Calculated properties

Q: What does DFT-PBEsol give for Zn$_3$MgS$_2$Te$_2$ (Pm, #6)?
A: The electron effective mass is 0.13 electron masses.

Q: What does DFT-HSE06 give for HgCd$_2$MgO$_4$ (Cmmm, #65)?
A: The electron effective mass is 0.19 electron masses.

Q: What does DFT-HSE06 give for CdTiN2 (R-3m)?
A: The electron effective mass is 1.02 electron masses.

Q: What does DFT-r2SCAN give for SnMnRb$_2$S$_4$ (I$\bar{4}$2m, #121)?
A: The electron effective mass is 0.58 electron masses.

Task: estimate the DFT-r2SCAN result for AlGa$_2$In$_3$As$_6$ (P$\bar{4}$m2, #115).
Answer: electron effective mass 0.04 electron masses

Task: estimate the DFT-PBEsol result for TaNS (C2/m, #12) (remark: doubtful: it relaxed to a cell whose proportions differ from the given one's by over 8%).
Answer: electron effective mass 1.05 electron masses

Task: estimate the vdW-DF-cx result for ZnCd2C3N6 (C2/m) (remark: doubtful).
Answer: electron effective mass 0.69 electron masses

Q: What does DFT-PBEsol give for AgAlSiSe4 (I-4)?
A: The electron effective mass is 0.22 electron masses.

Task: estimate the rev-vdW-DF2 result for SnSiSe4 (I-4) (remark: doubtful).
Answer: electron effective mass 0.53 electron masses

Task: estimate the rVV10 result for Hf3Zr2SSe9 (P3m1).
Answer: electron effective mass 0.49 electron masses

Q: What does r2SCAN+D3(BJ)-ATM give for LiZn2AlO4 (I-42m)?
A: The electron effective mass is 0.34 electron masses.

Q: What does GLLB-SC give for BeHgZnTe3 (Imm2)?
A: The electron effective mass is 0.10 electron masses.

Q: What does DFT-r2SCAN give for Be2Zn2S3Se (Pm)?
A: The electron effective mass is 0.54 electron masses.

Task: estimate the mTASK result for Rb2CaBrClI2 (Immm).
Answer: electron effective mass 0.95 electron masses

Q: What does mTASK give for ScSb$_3$Se$_4$Te$_2$ (Cm, #8)?
A: The electron effective mass is 0.34 electron masses.

Q: What does DFT-PBEsol give for BiAuRbCs (Ama2, #40)?
A: The electron effective mass is 0.21 electron masses.